| formula | space group | system | theory | remark | result |
|---|---|---|---|---|---|
| diamond cubic Si | Fd3̄m, no. 227 | Au_Si–Liᵢ complex, ground-state configuration in each charge state | HSE06 | - | lowest eigenvalue of the elastic dipole tensor in charge state -1, with the Fermi level at the VBM (positive for lattice expansion) -0.3 eV; elastic dipole tensor, middle principal component, q = -1, EF at VBM, positive if the defect expands the lattice 7.4 eV; most positive principal value of the elastic dipole tensor for charge state -1, Fermi level pinned at the VBM (positive for an expansive defect) 8.8 eV |
| cubic AsGa | - | As_Ga–C_As complex, ground-state configuration in each charge state | DD-r²SCAN | - | algebraically smallest eigenvalue of Pij, the elastic dipole tensor, in the 0 charge state (positive if the crystal expands) -9.5 eV; median of the three elastic dipole tensor eigenvalues for the defect with charge 0 (positive when the crystal tends to expand) -9.5 eV; largest principal value of the elastic dipole tensor in charge state 0 (positive for lattice expansion) -9.2 eV |
| cubic O₃Y₂ | - | Sc_Y, ground-state configuration in each charge state | HSE06 | the supercell may bias an open shell's anisotropy; not checked against measurements | lowest eigenvalue of the elastic dipole tensor in charge state +1, with the Fermi level at the VBM (positive for lattice expansion) -7.5 eV; elastic dipole tensor, middle principal component, q = +1, EF at VBM, positive if the defect expands the lattice -5.7 eV; most positive principal value of the elastic dipole tensor for charge state +1, Fermi level pinned at the VBM (positive for an expansive defect) -3.2 eV |
| rhombohedral AlLaO₃ | - | Arᵢ, in the lowest-energy configuration along its migration path | HSE06 | rough, as the host's stress is far from linear; a rival form or path lies close; not checked against measurements | algebraically smallest eigenvalue of Pij, the elastic dipole tensor, in the 0 charge state (positive if the crystal expands) 28.4 eV; median of the three elastic dipole tensor eigenvalues for the defect with charge 0 (positive when the crystal tends to expand) 35.9 eV; largest principal value of the elastic dipole tensor in charge state 0 (positive for lattice expansion) 42.1 eV |
| diamond-cubic Ge | Fd-3m | N on Ge's site next to Sn on Ge's site, in its lowest form at each charge | r²SCAN | - | lowest eigenvalue of the elastic dipole tensor in charge state -1, with the Fermi level at the VBM (positive for lattice expansion) -10.2 eV; elastic dipole tensor, middle principal component, q = -1, EF at VBM, positive if the defect expands the lattice -9.1 eV; most positive principal value of the elastic dipole tensor for charge state -1, Fermi level pinned at the VBM (positive for an expansive defect) 7.5 eV |
| 4H-CSi | P6₃mc, no. 186 | B_Si–Cl_C complex, ground-state configuration in each charge state | r²SCAN | not checked against measurements | algebraically smallest eigenvalue of Pij, the elastic dipole tensor, in the 0 charge state (positive if the crystal expands) 2.5 eV; median of the three elastic dipole tensor eigenvalues for the defect with charge 0 (positive when the crystal tends to expand) 7.4 eV; largest principal value of the elastic dipole tensor in charge state 0 (positive for lattice expansion) 13.1 eV |
| m-O₂Zr | - | Mg_Zr–Mg_Zr complex, ground-state configuration in each charge state | r²SCAN | not checked against measurements | lowest eigenvalue of the elastic dipole tensor in charge state -2, with the Fermi level at the VBM (positive for lattice expansion) -8.6 eV; elastic dipole tensor, middle principal component, q = -2, EF at VBM, positive if the defect expands the lattice -2.9 eV; most positive principal value of the elastic dipole tensor for charge state -2, Fermi level pinned at the VBM (positive for an expansive defect) 7.2 eV |
| β-Ga₂O₃ | - | Zr_Ga–Oᵢ complex, ground-state configuration in each charge state | HSE06 | not checked against measurements | lowest eigenvalue of the elastic dipole tensor in charge state -1, with the Fermi level at the VBM (positive for lattice expansion) 17.5 eV; elastic dipole tensor, middle principal component, q = -1, EF at VBM, positive if the defect expands the lattice 23.3 eV; most positive principal value of the elastic dipole tensor for charge state -1, Fermi level pinned at the VBM (positive for an expansive defect) 23.8 eV |
| wurtzite GaN | - | As_N–P_N complex, ground-state configuration in each charge state | r²SCAN | not checked against measurements | lowest eigenvalue of the elastic dipole tensor in charge state +1, with the Fermi level at the VBM (positive for lattice expansion) 30.0 eV; elastic dipole tensor, middle principal component, q = +1, EF at VBM, positive if the defect expands the lattice 41.6 eV; most positive principal value of the elastic dipole tensor for charge state +1, Fermi level pinned at the VBM (positive for an expansive defect) 42.0 eV |
| HfZrO4 | Pc | C on O's site next to La on Zr's site, an ordered alloy, in its lowest form at each charge | r²SCAN | the supercell may bias an open shell's anisotropy; not checked against measurements | algebraically smallest eigenvalue of Pij, the elastic dipole tensor, in the 0 charge state (positive if the crystal expands) 15.2 eV; median of the three elastic dipole tensor eigenvalues for the defect with charge 0 (positive when the crystal tends to expand) 21.5 eV; largest principal value of the elastic dipole tensor in charge state 0 (positive for lattice expansion) 25.9 eV |
| cubic In₂O₃ | - | Zr_In–Oᵢ complex, ground-state configuration in each charge state | DD-r²SCAN | not checked against measurements | lowest eigenvalue of the elastic dipole tensor in charge state -1, with the Fermi level at the VBM (positive for lattice expansion) 4.7 eV; elastic dipole tensor, middle principal component, q = -1, EF at VBM, positive if the defect expands the lattice 9.8 eV; most positive principal value of the elastic dipole tensor for charge state -1, Fermi level pinned at the VBM (positive for an expansive defect) 10.4 eV |
| monoclinic HfO2 | P21/c | Si on Hf's site next to Si on Hf's site, in its lowest form at each charge | DD-r²SCAN | the supercell may bias an open shell's anisotropy; not checked against measurements | lowest eigenvalue of the elastic dipole tensor in charge state +1, with the Fermi level at the VBM (positive for lattice expansion) -16.4 eV; elastic dipole tensor, middle principal component, q = +1, EF at VBM, positive if the defect expands the lattice -4.4 eV; most positive principal value of the elastic dipole tensor for charge state +1, Fermi level pinned at the VBM (positive for an expansive defect) 2.9 eV |